{"formula": "Ba2SrUO6", "sg": "P21/c", "xc": "r2SCAN meta-GGA", "average net Bader charge per Ba atom [e]": 1.58, "average net Bader charge per Sr atom [e]": 1.60, "average net Bader charge per U atom [e]": 2.93, "average net Bader charge per O atom [e]": -1.28}